MnPtNi2N in P4/mmm, #123 (parallel (FM) spin order) was studied in hybrid DFT (HSE06), where its total magnetic moment per atom equals 1.09 μB/atom.
Ir6LiAl5 in Cmmm, #65 was studied in PET-MAD-S 1.6 (machine-learned potential), where its isotropic shear modulus μ (Hill approximation) equals 133.7 GPa, its isotropic Young's modulus in the Voigt–Reuss–Hill (VRH) scheme equals 331.4 GPa, its ν (Hill average) equals 0.239, its polycrystalline longitudinal sound velocity equals 5.369 km/s, its transverse wave speed cT in a polycrystalline solid equals 3.144 km/s and its θD from elastic constants equals 438.6 K.
SnGeSi6 in C2, #5 (ordered C2 structure) was studied in DFT (LDA) (remark: doubtful: it includes the strain energy of another functional's geometry), where its relative energy vs. I-4 ordering equals -1.545 meV atom⁻¹.
LaTiO3 in P63/mmc, #194 was studied in DFT-PBEsol, where its formation enthalpy equals -3.18 eV/atom.
Within hybrid DFT (HSE06), Fe4Si3Ge3 in C222 (-1.5% uniaxial strain along [001]) is found to have a computed band gap Eg of 0.71 eV.
Within PET-OMAD-S (machine-learned potential), BaLi2Ga in R-3m, #166 is found to have an isotropic shear modulus μ (Hill approximation) of 10.59 GPa, an isotropic Young's modulus in the Voigt–Reuss–Hill (VRH) scheme of 27.22 GPa, an elastic stiffness c11 of 44.28 GPa, an elastic stiffness c12 of 17.97 GPa, an elastic stiffness c13 of 9.72 GPa and an elastic stiffness c33 of 31.32 GPa.
Within r2SCAN+D3(BJ)-ATM, Sc6As4TeS in C2/m, #12 (uniaxially strained by +2% along [001]) is found to have an average DOS within approximately ±0.4 eV of the Fermi level of 0.346 states/eV per atom, an E_strain of 3.553 meV atom⁻¹ and a uniaxial tensile stress (negative in compression) of 2.752 GPa.
Within PET-OMAD-S+D3(BJ) (machine-learned potential), InSbSeTe2 in R3m, #160 is found to have an average volume per atom of 27.1 Å³ per atom.
Within hybrid DFT (HSE06), Sc6AlN7 in I4/mmm, #139 is found to have a computed min. direct gap of 0.995 eV.
Within PET-MAD-S 1.6 (machine-learned potential), ZrTa7C4 in Pm is found to have a bulk elastic modulus of 235 GPa.
Within DFT (LDA), Zn6S3SeTe2 in Cm (remark: doubtful: it includes the strain energy of another functional's geometry) is found to have a formation enthalpy of -0.51 eV/atom.
CeAuOS in Cmme was studied in mBEEF (remark: doubtful: it includes the strain energy of another functional's geometry), where its formation enthalpy equals -2.10 eV/atom.
Within DFT (r2SCAN), V3AlN2 in P63/mmc is found to have an average volume per atom of 10.6 Å³ per atom.
Within DFT (r2SCAN), MnNi2 in P21/m (+3% uniaxial strain along [100], other dimensions held) (remark: doubtful) is found to have an E_strain of 6.938 meV atom⁻¹ and a uniaxial tensile stress (negative in compression) of 6.352 GPa.
Within r2SCAN+rVV10, Ir2Ni in P-3m1, #164 (-1.5% (11-20) biaxial strain) is found to have an average DOS within approximately ±0.2 eV of the Fermi level of 1.107 states/eV per atom, an average Fermi velocity of 4.521 10⁵ m/s, an E_strain of 12.75 meV atom⁻¹ and an average in-plane stress (tensile positive) of -10.67 GPa.
Within PBEsol+SOC, ErTlS2 in R-3m is found to have a total magnetic moment per atom of 0.68 μB/atom.
Within PET-OMat-S+D3(BJ) (machine-learned potential), Xe in P63/mmc (at 3 GPa) is found to have a lowest zone-center optical phonon frequency (negative if imaginary) of 33.89 cm^-1.
BeHgPbSe4 in Ama2, #40 was studied in DFT (r2SCAN), where its formation enthalpy equals -0.34 eV/atom.
CaYAg2Sn2 in P-3m1, #164 was studied in DFT-PBEsol, where its lowest zone-center optical phonon frequency (negative if imaginary) equals -56.26 cm^-1.
Within HISS, φ-AgIn2 in I4/mcm (-0.75% uniaxial strain along [001]) (remark: doubtful: the k-mesh, or the interpolation on it, may be too coarse) is found to have an E_strain of 0.112 meV atom⁻¹ and a uniaxial tensile stress (negative in compression) of -0.454 GPa.
Within DFT-PBEsol, CdIn4P4S in R3m, #160 (+2% (0001) biaxial strain) is found to have a harmonic average of the effective mass of holes over crystal directions of 0.117 mₑ, an E_strain of 7.874 meV atom⁻¹ and an average in-plane stress (tensile positive) of 2.485 GPa.
Within BEEF-vdW, Cr2Pt2AgAu3 in Fmmm, #69 is found to have a total magnetic moment per atom of 1.05 μB/atom.
Within PBEsol+U, CdZn3O4 in R-3m, #166 (+2% (0001) biaxial strain) is found to have an E_strain of 5.919 meV atom⁻¹ and an average in-plane stress (tensile positive) of 5.336 GPa.
SnAu2H8 in P-1, #2 (+1.6% strain along the [100] axis, no transverse cell relaxation) was studied in rev-vdW-DF2 (remark: doubtful: the average over energy may be far from the value at the Fermi level itself, and can even change the other way), where its average DOS within approximately ±0.4 eV of the Fermi level equals 0.057 states/eV per atom.
Mo3Sb in Pm-3n was studied in SCAN, where its average DOS within approximately ±0.2 eV of the Fermi level equals 0.654 states/eV per atom.
Fe3GaN in Cmcm, #63 (+1% (001) biaxial strain) was studied in DFT (r2SCAN), where its average volume per atom equals 11.0 Å³ per atom.
W3Si5C8 in P3m1, #156 was studied in DFT-PBEsol, where its average DOS within approximately ±0.4 eV of the Fermi level equals 0.378 states/eV per atom.
Within GAM, RuCu3Al6 in P3m1 (+2.4% shear strain between [1-100] and [0001]) is found to have a computed band gap Eg of 0.00 eV.
Zr2NbB6 in R-3m (on the lattice of NbW2B6) was studied in LAK, where its computed band gap Eg equals 0.00 eV.
CTe2 in Pbcn, #60 ((001) in-plane biaxial strain of +1.6%, no out-of-plane cell relaxation) was studied in r2SCAN+D3(BJ) (remark: doubtful), where its me* equals 0.79 mₑ.
HfSnS2Te2 in P-3m1, #164 was studied in rev-vdW-DF2, where its average volume per atom equals 26.1 Å³ per atom.
Within PET-OMat-S (machine-learned potential), Pt16ZrBi in C2/m, #12 (remark: without LO-TO splitting) is found to have an ω_max(Γ) of 186 cm^-1.